Computed values

| Crystal | Symmetry | System | Functional | Result |
|---|---|---|---|---|
| La₄CoTe₂ | I4/mmm, #139 | (100)-oriented surface, 7.3 Å film | DFT-HSE06 | E_vac − E_F 2.71 eV |
| Zn₂SnSe₄ | P4̄2m, #111 | - | LAK | theoretical largest E_g near the Fermi energy 1.191 eV; theoretical energy separation between the highest filled and lowest empty states 1.191 eV |
| MnNi2 | I41/amd | (001) surface, 10.8 Å film | r2SCAN+rVV10 | magnetization M 1.71 μB per atom |
| diindium sulfide | R3̄m, #166 | neutral interstitial In, 24-atom cell | DFT-PBEsol | largest atomic shift in the host crystal 3.065 Å |